Computed values

Crystal	Space group	Method	Density of states effective mass for electrons [m₀]	Nc at room temperature [cm⁻³]	Energy separation to the next conduction band of the same spin [eV]	Effective mass of a hole (m*h) [m₀]	Hole density-of-states effective mass [m₀]	NV (300 K) [cm⁻³]
monoclinic Mn(NH3)2I2	No. 12	r²SCAN+U+rVV10	1.2	3.3e+19	0.05	2.1	3.3	1.5e+20